Cu₃NiCo (Imm2) by EAM (force field) → lowest ω_opt(Γ) (< 0 if imaginary) 97.66 cm^-1
Ni₂PdLu₃ (P4/mmm) by DFT-PBEsol → lowest ω_opt(Γ) (< 0 if imaginary) 55.77 cm^-1
ZnSc₃ (Pm3̄m) by DFT-PBEsol → density 4.080 g/cc, avg. NN distance rNN 3.066 Å, unit cell dimension a 4.336 Å, mean bond length between the Zn site and its 12 nearest neighbours 3.066 Å
Ag₃Ni₄ (I4/mmm) by DFT (r2SCAN) → atomic volume 13 Å3/atom
Al₂CuIr₂MnZr₂ (P4̄m2), ordered, space group P4̄m2, 33% unlike pairs by DFT (r2SCAN) → density of states within about 0.4 eV of the Fermi energy 0.448 states/eV per atom, E_rel (reference: P4̄m2 ordering, 100% unlike pairs) 103.0 meV per atom
AlNbC2 (P4/mmm) by DFT (LDA) → enthalpy of formation -0.1 eV/atom
ScKFr₂Cl₆ (Fm3̄m) by AK13 (remark: doubtful) → reciprocal of the direction-averaged inverse hole effective mass 6.101 m0
BiCu₂Ca₂Sb (P4̄m2) by hybrid DFT (HSE06) (remark: doubtful) → computed electronic band gap 0.2 eV